Simulation summary

oxidative addition Mo(CH2CHCHCH2)2(g) + CH4(g) → MoH(CH2CHCHCH2)2(CH3)(g) / ωB97X-D3(BJ) / Hirshfeld atomic charge on molybdenum in reactant 1: 0.45 e / second reactant's reacting C–H bond length: 1.10 Å / C–H Mayer bond order in the second reactant (reacting bond): 1.00 / charge on the carbon centre in the second reactant by Hirshfeld partitioning: -0.17 e